[r²SCAN] a-InGaZnO4 at a low density of 5.24 g/cm³, O atom (bonded to 1 In and 2 Ga; 3.46 Å from the defect) at interstitial H (charge +1; as a hydroxyl; nearest metals Ga at 2.5 Å, Zn at 2.7 Å, In at 2.9 Å, Ga at 3.0 Å and In at 3.0 Å) (remark: such values missed their lab check; a learned potential made the glass): ¹⁷O C_Q = 5.67 MHz, electric-field-gradient (EFG) asymmetry η = 0.23